With HSE06, we obtain for the Hf_In-N_O associate in c-In2O3 (most stable configuration of each charge state) (remark: the pair may not be bound; the supercell may bias an open shell's anisotropy; not checked against measurements) a min. slope of formation energy vs. (001) biaxial tensile strain across orientational variants of the defect, q = +1, EF = VBM of -41 meV/%, a maximum dE_f/dε over defect orientations for biaxial tensile strain in the (001) plane, q = +1, EF at the VBM of -5 meV/%, a lowest slope of formation energy vs. tensile strain among defect orientations, uniaxial stress along [110], charge +1, Fermi level at the valence band maximum of -27 meV/% and a formation energy change per unit tensile strain under [110] uniaxial stress, highest value over orientations, q = +1, EF at the valence band maximum of 1 meV/%. With PBEsol ΔSCF on r2SCAN+rVV10 geometries, we obtain for a B atom (bonded to 3 F, and to O of the surface) of intact adsorbed BF3 on clean monoclinic HfO2(-111) surface (adsorbate coverage of 0.76 per nm²) (remark: not checked against measurements) a ΔEB(B 1s) relative to B bound to 3 F in BF3(g) of -3.59 eV. Calculations on Tc on Mg's site in MgO [Fm-3m] (charge -1, atom: O with 5 Mg at 1.98 to 2.08 Å and 1 Tc at 2.25 Å, 2.2 Å from the defect) with PBEsol ΔSCF on r2SCAN geometries (remark: such values missed their lab check) yield an O 1s core-electron binding energy shift (ΔCEBE) relative to the pristine lattice of -0.57 eV. Calculations on the reaction O(surface) + 1/2 S2(g) → S(surface) + 1/2 O2(g) on rearranged form of bare monoclinic ZrO2(001), after replacing 2.8 O per nm² by S (1.07 nm² slab cell) with r2SCAN+rVV10 (remark: not checked against measurements) yield a cumulative average reaction energy up to this coverage, starting from zero of 1.37 eV. Calculations on a C atom (in a molecule with no bond to the surface; bonded to 2 H, O and C; one of 2 alike) of intact adsorbed ethylene glycol on α-cristobalite SiO2(101) with 4.9 single silanols per nm² (coverage 0.61 per nm²) with HSE06 ΔSCF on r2SCAN+rVV10 geometries (remark: its lab check passed, but had no case like this) yield a C 1s binding energy (referenced to the vacuum level of the adsorbate-free surface, calibrated to one measured line) of 292.61 eV. Calculations on aqueous-phase [RuI(H2O)5]+ (octahedral, S = 0) with ωB97M-V/SMD//B3LYP-D4 with 12 explicit outer waters yield a total IAO charge of the explicit outer hydration shell of 0.44 e. Calculations on an In atom (bonded to 4 O; 2.90 Å from the defect) at interstitial H (charge -1; as a hydroxyl; nearest metals Zn at 2.1 Å, Zn at 2.4 Å, In at 2.7 Å, In at 2.8 Å and In at 2.9 Å) in amorphous ternary oxide containing indium and zinc in a mole ratio of 2 to 1 with r2SCAN (remark: not checked against measurements; a learned potential made the glass; it may ionize in a larger cell; metals trap two of the electrons, and in HSE06 such forms are almost never as stable as charge +1; without the cell's charged background, about 0.2 eV higher per unit of positive charge; with the core hole its sign may differ) yield an initial-state indium 1s core-electron binding energy minus its mean value in the film without defects of 0.39 eV and an initial-state contribution to the In 1s binding energy shift, referenced to the same atom with no defect present of 0.04 eV. Calculations on the reaction AlH2(MeCp)* → AlH(MeCp)* + H* on Al-terminated D023-ZrAl3(110) with harmonic transition-state theory on rev-vdW-DF2 (remark: this method missed its lab check on barriers) yield a log10 kf(200 °C) in s⁻¹ of 9.6, a log10 kf(300 °C) in s⁻¹ of 10.4, a log10 kf(400 °C) in s⁻¹ of 10.9, a log10 of the reverse rate constant in s⁻¹ at 300 °C, per site at unit coverages of 11.6 and a log₁₀ of the surface reaction probability per collision from the gas phase at 300 °C of 0.0. Calculations on As on Al's site at the Al core of the 90° Shockley partial in AlAs [F-43m] (Burgers vector 1/6⟨112⟩, line along ⟨110⟩, glide plane (111), core structure: glide set, with the double-period reconstruction, one defect per 16.1 Å of line) with HSE06 on r2SCAN geometries (remark: not checked against measurements; includes the potential of a charged line, which depends on the cell) yield an ε(+2/+1) − E_VBM,bulk at the core of 1.21 eV and an ε(+1/0) − E_VBM,bulk at the core of 1.52 eV. With r2SCAN, we obtain for a Zn atom (bonded to 4 O; 2.96 Å from the defect) at interstitial H (charge -1; as H on metal; nearest metals Ga at 1.6 Å, Ga at 2.7 Å, Zn at 2.7 Å, Zn at 3.0 Å and Zn at 3.3 Å) in a-InGaZnO (In:Ga:Zn = 1:2:1) (remark: such values missed their lab check; a learned potential made the glass; usually not the lowest form at this charge) a zinc-67 quadrupolar coupling C_Q of 18.5 MHz and an asymmetry parameter of the nuclear quadrupole interaction of 0.47. With r2SCAN+rVV10, we obtain for the reaction Si-Si + HCl → Si-Cl + H-Si of one molecule with one Si-Si bond in amorphous SiO_x network with stoichiometry x = 1.5 (represented by Si44O66) (selected typical bond: 2.31 Å, target Si coordination: 1 O and 3 Si, leaving Si coordination: 3 O and 1 Si, angles to the bond at the leaving atom: 105°, 111°, 116°) (remark: this method missed its lab check on reaction energies; the glass is a bond-switching model) a Gibbs free energy of reaction at 25 °C with each gas at 1 bar of 0.62 eV, a Gibbs free energy of reaction at 400 °C with each gas at 1 bar of 1.21 eV and a Gibbs free energy of reaction at 900 °C with each gas at 1 bar of 1.98 eV. Calculations on the step in which adsorbed MoOCl4 and adsorbed SiCl3 react to give adsorbed MoOCl3 and adsorbed SiCl4 on Si-terminated Mo5Si3(110) with harmonic transition-state theory on RPBE//rev-vdW-DF2 (remark: the barrier may be too low, as DFT didn't follow the whole path; a much lower path may exist) yield a log10 k_fwd (s⁻¹ per site, unit coverages) at 200 °C of -4.8, a log10 k_fwd (s⁻¹ per site, unit coverages) at 300 °C of -1.7 and a log10 k_fwd (s⁻¹ per site, unit coverages) at 400 °C of 0.4.